DFT results

Task: estimate the DD-PBE0 on HSE06 geometries result for a vacancy of In in bixbyite In2O3 [Ia-3] (charge +2, spin 3/2, on the In site with 6 O at a mean 2.19 Å, about C2 symmetry, nucleus: O with 1 O at 1.31 Å and 1 In at 2.47 Å, 3.51 Å from the atom with the most spin, mean of 2 alike) (remark: a lower, rearranged state exists; the state is in doubt; the ground state is unsure; the sign means little, as η is near 1).
Answer: quadrupole coupling eQVzz/h of ¹⁷O -14.0 MHz